Simulation summary

We ran HSE06@PBE on ZnCdSn2O6 (space group R3) (at 10 GPa) and found that its calculated direct band gap is 3.316 eV.